Ce-substituted Zn0.67Mg0.33O in the rocksalt structure (cation-site occupancy: 2.08% Ce, 2.08% compensating vacancies), 0 GPa, Zn30Mg16CeO48 quasirandom supercell, single configuration by r2SCAN+rVV10 => mean Zn charge state from Bader partitioning, positive for electron loss 1.32 e, mean Mg charge state from Bader partitioning, positive for electron loss 1.75 e, mean Ce charge state from Bader partitioning, positive for electron loss 2.27 e, mean O charge state from Bader partitioning, positive for electron loss -1.46 e
OH-terminated anatase TiO2(001) (4.7 terminal OH nm⁻²), surface Ti atom (bonded to 6 O; 1.5 Å below the adsorbate-free surface's top heavy atom; one of 2 alike) beside intact adsorbed HfBr4, surface coverage 0.78 nm⁻² by PBEsol ΔSCF on r2SCAN+rVV10 geometries (remark: its lab check passed, but had no case like this; the real surface's full reconstruction is left out; less sure, as electrons probably drifted into a level that the hole pulls down; less sure for a transition metal in a compound) => Ti 2p3/2 core-level shift with respect to the substrate line -0.35 eV
H2SO4-induced splitting of Ga(OH)2(H2O)-OGa(OH)2(H2O) (Ga2O3 model cluster) at its Ga–O bond under aqueous conditions, pathway with the new ligand coordinating to the metal first, 3 additional explicit waters, preformed etchant complex at 1 mol/L by PBE0-D3(BJ)/SMD//B3LYP-D4 (remark: this method missed its lab check; the metal has fewer neighbors than in many solids, so may react far more easily than its film; the metal may hold too few waters; ωB97M-V's barriers on metals are below measured ones; forms with a further bridge, which can be much lower, were left out) => Δ‡G at 25 °C (greatest increase from the reactants or any preceding local minimum) 48.7 kJ/mol, log10 of the Eyring rate constant per bond (s⁻¹) at 25 °C and 1 M preassociated etchant 4.3
ordered GeSe0.25S0.75 [P-1], B_Ge defect, ordered alloy, Wyckoff position 2i with 2 S and 1 Se neighbors at an average distance of 2.47 Å by r2SCAN+rVV10 => distance between B and its nearest neighbor S in the +1 charge state 1.81 Å, Δr(B) from the lattice site, q = +1 1.13 Å, distance between B and its nearest neighbor S in the -1 charge state 1.88 Å, Δr(B) from the lattice site, q = -1 1.56 Å
cyclo[C(CHCH3)CHCHCHCH] adsorbed on Rh(100) by rev-vdW-DF2 => ΔZPVE on adsorption -0.01 eV, adsorbate net charge from Bader charge analysis -0.17 e, adsorbate-induced work function change, one adsorbate per 1.16 nm² -0.93 eV, top harmonic vibrational frequency of the adsorbed species 3101 cm-1
interstitial H2 molecule in amorphous In-Ga-Zn oxide (In:Ga:Zn = 4:1:1) by DD-PBE0 (remark: a learned potential made the glass; not checked against measurements) => standard deviation of the lowest single-hop H2 migration barrier over void-adjacent sites in charge state 0 0.68 eV
cubic yttria [Ia-3], Zr_Y–Zr_Y center, q = 0, 6-fold coordinated Y site, host Y–O bond lengths 2.25–2.33 Å by r2SCAN meta-GGA (remark: such values missed their lab check) => O 1s binding energy shift relative to defect-free bulk in the initial-state approximation (single atom 3.7 Å from the defect centre) -0.11 eV, O 1s binding energy shift relative to defect-free bulk in the initial-state approximation (single atom 3.9 Å from the defect centre) 0.11 eV, O 1s binding energy shift relative to defect-free bulk in the initial-state approximation (single atom 4.4 Å from the defect centre) -0.35 eV
Os [P63/mmc], free-standing 1.08 nm thick (0001) film, 5 atomic layers, with 7.7 H atoms/nm² adsorbed in an ordered layer on the top face, 300 K, current along [11-20] by r2SCAN meta-GGA (remark: not checked against measurements) => ballistic conductance normalised to width 19.3 G₀/nm, area-specific ballistic conductance G_bal/A 1.39 ×10¹⁵ S/m², conductance per unit cross section relative to bulk in the ballistic limit 1.18, σ/σ_bulk (same constant τ) 0.841, ballistic conductance normalized to the clean-film value in the same crystallographic direction 0.881